Task: estimate the r²SCAN result for K2GeTeO6 [R3].
Answer: in-plane electron effective mass m*_ab 0.44 m_0 and electron effective mass along the c axis 0.86 m_0

Q: What does r²SCAN give for RaGa2Sb2O7 [R32]?
A: The in-plane electron effective mass m*_ab is 0.68 m_0 and the electron effective mass along the c axis is 34 m_0.

Q: What does r2SCAN+rVV10 give for C7H9NOS [P2_1/c]?
A: The conduction-band effective mass along a is 1.4 m_0, the out-of-plane (⊥ ab) electron effective mass m* is 7.1 m_0 and the electron effective mass m_e* along the b direction is 11 m_0.

Q: What does r2SCAN+rVV10 give for Cs6Po2O [P-3m1]?
A: The in-plane electron effective mass m*_ab is 0.35 m_0 and the electron effective mass along the c axis is 0.30 m_0.

Q: What does r²SCAN give for RbBe2PH2 [Cmcm]?
A: The conduction-band effective mass along a is 0.39 m_0, the electron effective mass m_e* along the b direction is 0.71 m_0 and the electron effective mass along the c axis is 0.78 m_0.

Q: What does r2SCAN+rVV10 give for OsBrCl6 [C2/c]?
A: The effective mass m_n* for electrons 8° away from [101] is 13 m_0.

Q: What does r²SCAN give for LaCu2PuO2Te2 [P4mm]?
A: The in-plane electron effective mass m*_ab is 17 m_0.

Q: What does r2SCAN+rVV10 give for C22H16N2O [P1]?
A: The effective electron mass at 13° to the a direction is 1.8 m_0, the effective mass m_n* for electrons 12° away from [110] is 5.2 m_0 and the electron effective mass in a direction tilted 6 degrees from the perpendicular to the ab plane is 27 m_0.

Task: estimate the r²SCAN result for BaCdP4O12 [P2_1/c].
Answer: electron effective mass in a direction tilted 6 degrees from the perpendicular to the ab plane 0.55 m_0, electron effective mass m_e* along the b direction 0.56 m_0 and effective electron mass at 6° to the a direction 0.61 m_0

Task: estimate the r²SCAN result for NaI3O8 [P-4].
Answer: in-plane electron effective mass m*_ab 1.7 m_0 and electron effective mass along the c axis 1.2 m_0

Q: What does r²SCAN give for Sr2EuCu2NbO8 [I4/mcm]?
A: The in-plane electron effective mass m*_ab is 16 m_0.

Q: What does r2SCAN+U give for Ta2MoO6 [P-31m]?
A: The in-plane electron effective mass m*_ab is 1.3 m_0 and the electron effective mass along the c axis is 1.7 m_0.